When the (100) face of Ba2InO3Cl (space group P4/nmm) (6.3 Å thick film) is calculated with HISS, the computed lowest direct bandgap is 3.748 eV.

We ran DFT-HSE06 on Ir2SbAsTe2 (space group P2_1) and found that its energy of mixing ΔE_mix (reference states: IrAsTe and IrSbTe, both in space group Pca21) is 25.09 meV per atom.

We ran r2SCAN+rVV10 on the (110) surface of Ba5AuAg4 (space group P4/mmm) (5.6 Å film) and found that its WF is 2.23 eV.

We ran DFT-PBEsol on the point defect Zr(Ga)^0 in Zr4IrGa (space group P4/mcc) (24-atom supercell, referenced to the pure elements) and found that its formation energy is 1.98 eV.